Simulation summary

1. ScSiSe (P-3m1): r2SCAN+rVV10 net magnetic moment μ 0.0 μB per atom
2. MnCoGdSrO6 (P1): r2SCAN+U net magnetic moment μ 1.4 μB per atom